DFT results

Formula; Symmetry; Functional; Remark; ΔE_f [eV per atom]
CsRbBr2I4; R-3m; PBEsol; -; -1.00
monoclinic Bi4S9Sb2; Cm; rev-vdW-DF2; -; -0.43
C6H6ClNO; P21; rVV10; -; -0.24
Y2Zn2Pb; P4/mbm; r2SCAN-L; doubtful: it includes the strain energy of another functional's geometry; -0.45
Sn4Pb4SeSTe6; P-1; PET-MAD-S 1.6 (machine-learned potential); -; -0.42
rhombohedral Ag2Al7Y3; R-3m; HSE06; doubtful: it includes the strain energy of another functional's geometry; -0.52
orthorhombic Au2GeSe3; Imm2; AM05; -; 0.08
orthorhombic BaF4Mg; Cmcm; rev-vdW-DF2; doubtful: it includes the strain energy of another functional's geometry; -3.88